PBEsol gives the (110) facet of orthorhombic Fe₂PtPd in #47 (4.3-Å-thick slab) a net magnetization of 1.74 μ_B/atom.
PBE+D3(BJ) predicts that rhombohedral ordered AgCl₀.₅Br₀.₅ in #166 has a ΔEf of -0.52 eV/atom.
revPBE predicts that orthorhombic ordered Sn₀.₅Si₂Ge₁.₅C in #44 has a density of electronic states g(E) within roughly 0.4 eV on either side of the Fermi level of 0.148 states/eV per atom.
PBEsol gives the (11-20) facet of hexagonal ordered WGe₀.₅Si₀.₅ in #187 (4.7-Å-thick slab) an E_vac − EF of 4.59 eV.
PBE gives the (110) surface of PtCuAl4 in Cmme (4.5 Å film) a nearest-neighbor distance averaged over all atoms of 2.552 angstrom, an extent of the slab's atomic coordinates along the surface normal of 2.766 angstrom and a closest atom–atom distance of 2.533 angstrom.
PBEsol predicts that the (11-20) surface of NbAlN2 in P-3m1 (7.2 Å film) has a calculated band gap of 0.00 eV.
PBE predicts that Zn incorporated on the Be sublattice (Zn_{Be}) (site 5 of 10) in monoclinic Be₂₄HfMn in #12 (substituted fraction x = 1/24) has a substitution energy of 0.42 eV.
PBE gives a neutral vacant Al site (Va_{Al}) in hexagonal Zr₂AlN in #194 (cell size N_atoms = 32) a density of electronic states g(E) within roughly 0.4 eV on either side of the Fermi level of 0.477 states/eV per atom.